Compound; Case; Theory; Remark; Conduction band minimum below the vacuum level [eV]
ordered W0.5Mo0.5S2; 2D form, in-plane ε_xx = ε_yy = -0.5%; DFT-LDA; -; 4.2
Ga2TeSe; sheet, +1% biaxial strain in its plane; revPBE; doubtful; 4.4